First-principles data

pristine Co(0001), surface Co atom (bonded to 9 Co, and to Br of the adsorbate; level with the adsorbate-free surface's top heavy atom; one of 6 alike) beside intact adsorbed HfBr4, surface concentration Γ = 1.19 nm⁻²
functional: r2SCAN on r2SCAN+rVV10 geometries
ground-state QTAIM charge of Co: 0.06 e
net Bader charge of the core-ionized cobalt atom, core-hole charge included: -0.05 e
local spin magnetic moment on Co in the ground state: 1.83 μB
Co local magnetic moment (spin part, with core hole): 0.51 μB

CoSi2(111) without adsorbates, its outer trilayer consisting of one Co plane between two Si planes, Co atom (bonded to 4 C and Co) of intact adsorbed Co2(CO)8, surface concentration Γ = 0.91 nm⁻²
functional: r2SCAN on r2SCAN+rVV10 geometries
remark: at best metastable, as a reacted form is lower; a charge-transfer final state, so the main line may lie higher
net Bader charge of the core-ionized cobalt atom, core-hole charge included: 0.41 e
screening electrons gained by the adsorbate with the core hole (Bader count, which overstates charge transfer): 0.91

Ag [Fm-3m, #225], Co at a substitutional site
functional: r2SCAN
Bader charge on Co: 0.32 e
μ(Co): 2.01 μB
minimum Co-Ag distance: 2.86 Å

Ni2Si [Pnma, #62], Co atom occupying a Si lattice site
functional: r2SCAN
Bader charge on Co: 0.27 e
μ(Co): 1.95 μB
relaxation volume: 0.7 Å³
minimum Co-Ni distance: 2.36 Å
minimum Co-Si distance: 2.93 Å